Computed values

According to HSE06, Al4CO4 (aluminum tetraoxycarbide) (I-4) has a lowest optical phonon at the zone centre (negative if imaginary) of 271.8 cm⁻¹.